Calculated properties

Formula & Space group & Case & Method & Remark & E_vac − E_VBM [eV] & lab value \\
\hline
U2N2Te & I4/mmm & (101) surface, 11.0 Å film & HSE & - & 2.94 & - \\
BiSb₃Se₄Te₂ & Cm & two-dimensional structure, 3-layer stack & HLE17 & doubtful & 6.76 & - \\
Pb4SnSe2Te3 & Imm2 & (010) surface, 12.6 Å film & r²SCAN & - & 4.53 & - \\
GaAl₂N₃ & I-4m2 & (100) slab, 4.7 Å thick film & GGA-PBEsol & - & 5.34 & - \\
SnO & P2₁2₁2₁ & (010) slab, 5.4 Å thick film & r²SCAN+D3(BJ)-ATM & - & 5.48 & SnO (P4/nmm): ionisation energy 4.65 eV (film, p-type, measured in air, photoelectron spectroscopy in air) \\
tetragonal zircon BiVO₄ & I4₁/amd & (100) slab, 7.3 Å thick film & SG4 & - & 7.28 & - \\
ZrSnS₄ & Pmc2₁ & two-dimensional structure, 2-layer stack & HSE06+D3 & - & 7.26 & - \\
Ca2MgO3 & Immm & (001) surface, 19.5 Å film & r²SCAN & - & 3.45 & - \\